Relaxed structures from a DFT study of Co at the (21-31) twin boundary in hcp Ru

They can include metastable forms and reference structures, such as a clean host or a free molecule. Learned potentials proposed many of the starting structures, and made any amorphous part.

A bicrystal and its third vector (CoRu167, net moment 1.7 μB), relaxed in r2SCAN:
168
Lattice="8.6692 6.1701 0.0014 -6.474 6.1701 -0.0129 0.0234 -0.0275 24.8393" pbc="T T T"
Ru -2.412 6.275 0.56
Ru 2.634 6.275 0.573
Ru 7.683 6.275 0.572
Ru -1.914 2.558 0.913
Ru 3.134 2.557 0.913
Ru 1.707 8.728 0.914
Ru -0.532 4.717 1.593
Ru 4.517 4.717 1.604
Ru 3.09 10.888 1.592
Ru 0.556 2.305 1.69
Ru -0.872 8.474 1.689
Ru 4.176 8.475 1.689
Ru -3.013 4.411 2.404
Ru 2.034 4.41 2.404
Ru 0.608 10.58 2.404
Ru -4.112 6.79 2.5
Ru 0.936 6.791 2.514
Ru 5.983 6.791 2.512
Ru -1.583 6.531 3.25
Ru -0.156 0.362 3.261
Ru 3.466 6.531 3.262
Ru -1.243 2.755 3.476
Ru 3.805 2.754 3.478
Ru 2.38 8.924 3.479
Ru 1.276 2.461 4.164
Ru -0.149 8.632 4.162
Ru 4.899 8.63 4.162
Ru -4.861 4.865 4.258
Ru 0.186 4.865 4.259
Ru 5.235 4.865 4.272
Ru -2.336 4.574 4.997
Ru 2.71 4.576 4.994
Ru 1.284 10.744 4.995
Ru -3.403 6.972 5.127
Ru 1.645 6.972 5.138
Ru 6.693 6.972 5.137
Ru 0.547 0.51 5.859
Ru -0.88 6.68 5.859
Ru 4.167 6.68 5.863
Ru -0.529 2.93 6.03
Ru -1.959 9.101 6.021
Ru 3.09 9.1 6.021
Ru 1.998 2.62 6.739
Ru 0.574 8.787 6.737
Ru 5.621 8.789 6.736
Ru -4.131 5.039 6.883
Ru 0.918 5.038 6.883
Ru 5.965 5.035 6.895
Ru 3.444 4.748 7.631
Ru -1.606 4.755 7.637
Ru 2.018 10.921 7.633
Ru -2.657 7.145 7.75
Ru 2.386 7.135 7.77
Ru 7.439 7.142 7.757
Ru -5.193 6.852 8.47
Ru -0.149 6.853 8.478
Ru 4.904 6.852 8.482
Ru 0.197 3.092 8.601
Ru -1.235 9.265 8.59
Ru 3.817 9.268 8.595
Ru -2.304 2.801 9.268
Ru 2.737 2.804 9.289
Ru 1.315 8.974 9.281
Ru -3.438 5.192 9.542
Ru 1.604 5.191 9.517
Ru 6.66 5.188 9.551
Ru -0.903 4.884 10.283
Ru 4.116 4.889 10.276
Ru 2.707 11.057 10.263
Ru -0.534 1.11 10.352
Ru -1.971 7.285 10.358
Ru 3.091 7.277 10.366
Co 0.923 3.218 10.999
Ru 0.583 7.05 11.023
Ru -4.479 7.078 11.021
Ru 5.636 7.051 11.037
Ru -0.498 9.382 11.072
Ru 4.573 9.381 11.077
Ru -1.617 2.927 11.821
Ru 1.966 9.079 11.847
Ru 3.32 2.925 11.857
Ru -2.797 5.442 12.209
Ru 2.241 5.411 12.2
Ru 7.312 5.429 12.22
Ru -5.454 5.995 12.995
Ru -0.402 5.985 12.989
Ru 4.634 6.006 13.006
Ru 0.593 3.519 13.278
Ru -0.892 9.717 13.329
Ru 4.161 9.719 13.335
Ru -0.853 1.404 13.988
Ru -2.278 7.574 13.98
Ru 2.767 7.577 13.998
Ru -1.913 3.82 14.08
Ru 3.129 3.834 14.111
Ru 1.688 9.994 14.106
Ru 1.637 1.699 14.81
Ru 0.206 7.873 14.809
Ru 5.257 7.878 14.815
Ru -3.738 5.493 14.917
Ru 1.304 5.483 14.902
Ru 6.352 5.498 14.931
Ru -1.219 5.759 15.662
Ru 3.828 5.767 15.684
Ru 2.403 11.934 15.666
Ru -0.126 3.364 15.862
Ru -1.559 9.537 15.896
Ru 3.484 9.537 15.893
Ru -2.649 3.658 16.563
Ru 2.395 3.658 16.571
Ru -2.99 7.424 16.649
Ru 0.965 9.829 16.574
Ru 2.055 7.423 16.663
Ru 7.106 7.425 16.664
Ru 0.961 1.549 17.401
Ru -0.465 7.712 17.403
Ru 4.583 7.717 17.405
Ru -4.447 5.319 17.544
Ru 0.599 5.316 17.543
Ru 5.648 5.321 17.562
Ru -1.923 5.61 18.263
Ru 3.122 5.61 18.268
Ru 1.698 11.781 18.268
Ru -0.845 3.191 18.425
Ru 4.202 3.188 18.431
Ru 2.775 9.358 18.431
Ru -3.375 3.502 19.141
Ru 1.671 3.501 19.144
Ru 0.245 9.671 19.145
Ru -3.72 7.254 19.275
Ru 1.327 7.253 19.288
Ru 6.376 7.255 19.288
Ru 0.23 1.367 20.041
Ru -1.197 7.537 20.042
Ru 3.851 7.537 20.043
Ru -5.192 5.146 20.166
Ru -0.144 5.145 20.165
Ru 4.903 5.146 20.181
Ru -2.658 5.44 20.884
Ru 2.39 5.44 20.886
Ru 7.437 5.44 20.899
Ru -1.571 3.023 21.001
Ru 3.477 3.023 21.005
Ru 2.051 9.194 21.005
Ru 0.927 3.32 21.691
Ru -0.499 9.49 21.692
Ru 4.549 9.49 21.69
Ru -4.41 7.109 21.927
Ru 0.638 7.109 21.94
Ru 5.686 7.109 21.941
Ru -0.452 1.225 22.667
Ru -1.879 7.395 22.655
Ru 3.169 7.395 22.67
Ru -0.841 5.008 22.768
Ru 4.206 5.008 22.783
Ru 2.78 11.177 22.77
Ru -3.384 5.235 23.436
Ru 1.664 5.235 23.437
Ru -2.313 2.901 23.495
Ru 2.734 2.901 23.497
Ru 6.711 5.235 23.45
Ru 1.308 9.071 23.498
Ru 0.281 3.199 24.266
Ru -1.144 9.368 24.265
Ru 3.904 9.369 24.266
Ru -5.058 6.841 24.605
Ru -0.01 6.84 24.618
Ru 5.037 6.841 24.617
